crystal, space group, method, remark, result
Ga2InScO6, P-3m1, MACE-MPA-0 (machine-learned potential), -, "single-crystal elastic constant C44 96.16 GPa; ν_VRH 0.305; aggregate compressional wave velocity VP 6.875 km s⁻¹; speed of sound (shear waves, polycrystal) 3.642 km s⁻¹; elastic Debye temperature θD 534.0 K"
Mg6InSn, P4/mmm, SevenNet-0 (machine-learned potential), -, "single-crystal elastic constant C44 5.32 GPa; ν_VRH 0.414; aggregate compressional wave velocity VP 3.713 km s⁻¹; speed of sound (shear waves, polycrystal) 1.423 km s⁻¹; elastic Debye temperature θD 169.5 K"
Al3P2As, P3m1, GFN1-xTB (tight binding), -, "single-crystal elastic constant C44 29.80 GPa; ν_VRH 0.286; calculated Vickers hardness (empirical relation) 5.214 GPa; aggregate compressional wave velocity VP 6.406 km s⁻¹; speed of sound (shear waves, polycrystal) 3.506 km s⁻¹; elastic Debye temperature θD 418.8 K"
ordered In0.5Ga0.5As, P3m1, PBEsol, doubtful, "single-crystal elastic constant C44 26.40 GPa; ν_VRH 0.282; calculated Vickers hardness (empirical relation) 4.632 GPa; aggregate compressional wave velocity VP 4.307 km s⁻¹; speed of sound (shear waves, polycrystal) 2.371 km s⁻¹; elastic Debye temperature θD 267.5 K"